First-principles data

At the r2SCAN level, the (O_i–Ge_Si) defect complex in low quartz (silica) (lowest formation energy configuration for each q) (remark: not checked against measurements) shows a minimum principal component of the elastic dipole tensor for q = 0 (positive = expansive) of 0.0 eV, a second-largest principal component of the elastic dipole tensor for charge state 0 (positive if the defect expands the lattice) of 2.5 eV and an elastic dipole tensor, max. principal value (q = 0, > 0 for expansion) of 11.3 eV.